crystal; case; theory; remark; E_des(etch product) [eV]
CoCl2(10-14) with one added CoCl2 unit; reaction Co(NMe3)2* + 2 Cl* → CoCl2(NMe3)2(g) at the added Co atom (originally bonded to 4 Cl), 1.49 nm² cell; RPBE//r²SCAN+rVV10; "not checked against measurements; its electronic state is in doubt"; -0.22